RaAc11Sb4Te8 (Pmmm) by r²SCAN+rVV10 → specific surface energy of the easiest face in its most favourable termination 0.53 J/m2, WF of the most easily formed facet in its most stable termination 2.47 eV
SnCa6O8 (Cmmm, No. 65) by HSE06 → mean atomic volume 14.2 Å³ per atom
TaSi (Immm, No. 71), antimony dissolved at low concentration by r2SCAN → antimony heat of solution 1.54 eV, enthalpy of solution of Sb at saturation 1.54 eV, V(cell with one Sb solute) − V(pristine cell) 8.7 Å^3, ΔH_sol(saturation) − ΔH_sol(elemental reference) 0.00 eV
W3ScN6 (C2/m, No. 12), NSP calculation by r2SCAN → enthalpy of formation -0.66 eV atom⁻¹
ZnHf4N3 (P63/mmc) by r2SCAN → bulk modulus 198 GPa
Ca2N (dicalcium nitride) (Pa-3, No. 205) by r²SCAN+rVV10 → magnetic moment 0.00 μB per atom
Al2Li8S7 (P-1, No. 2) by r2SCAN → bulk modulus 34 GPa
BaSrO4 (C2/m, No. 12) by r2SCAN → modulus of rigidity (G) 43 GPa, Young's modulus of elasticity 110 GPa
Lu2PbS4 (Fd-3m, No. 227) by r2SCAN → magnetic moment 0.00 μB per atom
TcDyNa2O6 (P21/c, No. 14), (112)-oriented surface by r2SCAN (remark: perhaps lowered by a distortion) → surface energy per unit area 0.85 J/m2
Nb3Ag (C2/m), (001) surface by the study of adsorption in HSE06+D4 (starting from r²SCAN's structures) → energy of adsorption of oxygen from D4-corrected HSE06 2.18 eV
TiAlTe3Cl (Pm, No. 6) by r²SCAN+D4 → mean atomic volume 30.6 Å³ per atom